Simulation summary

When V4GeC2Sb in No. 187 is calculated with r²SCAN, the unscreened free-electron (Drude) plasma energy is 3.74 eV, the minimum unscreened ħω_p over polarizations is 3.31 eV, the lowest volume plasmon energy E_p is 17.57 eV, the plasmonic quality factor −ε_1/ε_2 at 633 nm is 0.11, the opaque-surface solar absorptance α_sol is 41 % and the T_lum (film thickness 10 nm) is 28 %.
We ran r²SCAN on Ba2Mg4GaSi3 in P-4m2 and found that its unscreened free-electron (Drude) plasma energy is 3.42 eV, its minimum unscreened ħω_p over polarizations is 1.08 eV, its lowest volume plasmon energy E_p is 11.73 eV, its opaque-surface solar absorptance α_sol is 52 %, its T_lum (film thickness 10 nm) is 31 % and its spectral extent of optical hyperbolicity is 0.00 eV.
When YCu in No. 63 is calculated with r²SCAN, the unscreened free-electron (Drude) plasma energy is 3.75 eV, the minimum unscreened ħω_p over polarizations is 3.36 eV, the lowest volume plasmon energy E_p is 12.44 eV, the plasmonic quality factor −ε_1/ε_2 at 633 nm is 0.79, the opaque-surface solar absorptance α_sol is 38 % and the T_lum (film thickness 10 nm) is 41 %.
We ran r²SCAN on Ba2CaPdO6 in No. 225 and found that its unscreened free-electron (Drude) plasma energy is 1.35 eV, its lowest volume plasmon energy E_p is 1.37 eV, its photon-energy span of the clear window above the plasmon is 0.00 eV, its opaque-surface solar absorptance α_sol is 77 %, its T_lum (film thickness 10 nm) is 95 % and its avg. Im ε_inter for λ from 800 to 2500 nm is 5.3.